formula, space group, case, theory, principal ¹³C hyperfine coupling constant of smallest magnitude [MHz], intermediate-magnitude principal value of the ¹³C hyperfine tensor [MHz], principal ¹³C hyperfine coupling constant of largest magnitude [MHz], core-polarization contribution to the ¹³C isotropic hyperfine coupling constant [MHz]
diamond (carbon), -, "magnesium–vacancy pair, charge -2, spin 1, about D3d symmetry, nucleus: C with 4 C at 1.50 to 1.55 Å, 1.5 Å from the atom with the most spin, mean of 12 alike", hybrid DFT (HSE06), -2.33, -3.88, -4.80, -0.19
4H-SiC, P63mc, "P on C's site next to vanadium (V, which isn't a vacancy) on Si's site, 4H polytype, charge +1, spin 1/2, on the quasi-cubic site of C and the quasi-cubic site of Si, about Cs symmetry, nucleus: C with 4 Si at 1.86 to 1.89 Å, 4.03 Å from the atom with the most spin, mean of 2 alike", hybrid DFT (HSE06), 5.77, 5.92, 8.64, -0.64